First-principles data

Calculations on PtPdCuS4 (space group Imma) with DFT-r2SCAN yield a states at Fermi level with spin-orbit coupling of 0.24 per eV per atom.